Calculated properties

[DFT (r2SCAN)] NiCu8Ga6(0001) surface [R-3, #148], 9.9 Å thick layer: density of states within about 0.2 eV of the Fermi level = 0.318 states/eV per atom
[LDA+SOC] Np [P4/nmm, #129]: density of states within about 0.2 eV of the Fermi level = 2.447 states/eV per atom
[r2SCAN+rVV10] PbCl2 [Fm-3m, #225], Cl_i⁰ defect, Pb-rich limit, 24-atom supercell (remark: doubtful: the cell, or its vacuum, may be too small for this result): formation energy = 2.60 eV
[DFT (r2SCAN)] La2IrAu3Al4 [P-4m2, #115], Al_Au⁰ defect (5-fold site), pure-element reservoirs, 30-atom supercell: formation energy = 1.12 eV
[DFT (r2SCAN)] Ag2HgSnTe4 [I-42m, #121], Li_Hg defect, 1 out of 4: lattice constant a = 6.490 Å, lattice constant c = 12.78 Å, mean distance from the doped site to its 4 nearest neighbours = 2.788 Å, change in volume per atom = -1.329 %
[SCAN] Ca4Ru4BC3 [I4mm] (remark: doubtful: it includes the strain energy of another functional's geometry): formation energy = -0.07 eV per atom
[DFT (r2SCAN)] CoTiO3(0001) surface [R-3, #148], 9.2 Å thick layer: work function = 4.59 eV
[r2SCAN+SOC] Sr2Pt2InSn3(010) surface [Cm, #8], 11.1 Å thick layer (remark: doubtful: it includes the strain energy of another functional's geometry): surface energy = 0.92 J/m²
[DFT (PBEsol)] Zr2NiSi2 [C2/m], Ge substituting for Si (4-fold site), 1 in 12: substitution energy = 0.39 eV
[DFT (PBEsol)] Hf2ZnN, (11-20) film, approximately 10 Å thick, indexed in the unit cell of the ordered structure: density of states within about 0.2 eV of the Fermi level = 0.497 states/eV per atom
[hybrid DFT (HSE06)] Ti3Pt2Zn [Pmma, #51], Zr_Ti defect (next to 4 Pt, 4 Ti and 4 Zn), 1 out of 12 (remark: doubtful): substitution energy = 0.27 eV
[DFT (r2SCAN)] MgCu6Si2 [P4/mmm, #123], Va_Mg⁰ defect, supercell size: 36 atoms: mean outward shift of the defect site's first shell of neighbours = 0.002 Å, largest shift of a host atom = 0.033 Å
[PET-OMAD-S (machine-learned potential)] Sr2LaCu9 [C2/m, #12], Zn_Cu defect (site 3 of 3), 1 out of 27: substitution energy = -0.37 eV
[hybrid DFT (HSE06)] 2H-WTe2 [P63/mmc, #194], Y_W defect, 1 out of 8 (remark: doubtful): net spin moment of the cell = 1 μB
[PET-MAD-S 1.6 (machine-learned potential)] Mg2Sc2RhAg3 [I4/mmm, #139]: transverse speed of sound in a polycrystal = 2.243 km/s, elastic Debye temperature = 285.0 K
[DFT (PBEsol)] FeIr2Ni8(110) surface [C2/m, #12], 6.8 Å thick layer: surface energy = 2.96 J/m²